Computed values

formula	system	method	remark	IR intensity per cell with the field normal to the surface [km/mol]
(101)-oriented alpha-cristobalite SiO₂ with 4.9 Q3 Si-OH surface sites per nm²	band of the torsion of SH bonded to Mo (mixed with the Mo-S stretch of SH bonded to Mo; one mode per cell) at the reacting site after the step O-MoOCl3* + H2S → O-MoOCl2(SH)* + HCl (earlier: MoOCl4 binds at O-H and loses Cl as HCl), 1.6 nm² cell	r2SCAN+rVV10	not checked against measurements; the product may have lower forms; less sure, as it couples to atoms that were held	0.7